| compound | space group | system | functional | remark | lowest ω<sub>opt</sub>(Γ) (< 0 if imaginary) [cm⁻¹] |
|---|---|---|---|---|---|
| monoclinic WMo<sub>2</sub>Se<sub>6</sub> | Cm, #8 | at 0.5 GPa | GFN1-xTB (tight binding) | doubtful: it relaxed to a cell whose proportions differ from the given one's by over 8% | 83.65 |